Computed values

Formula  Theory  Remark  Pt-C distance in the transition state (breaking bond) [Å]  C-O distance in the transition state (forming bond) [Å]  Magnitude of the transition state's imaginary frequency (rigid slab) [cm-1]  Net Bader charge on the adsorbate in the transition state [e]  Zero-point correction to the forward barrier [eV]
the reaction Pt(Cp)* + O* → Pt* + cyclo[CH(O)CHCHCHCH]* on Pt(111)  rev-vdW-DF2  the saddle is only one stage's, and another may be higher; a much lower path may exist; DFT didn't follow the whole path  2.13  2.05  239  -0.36  -0.04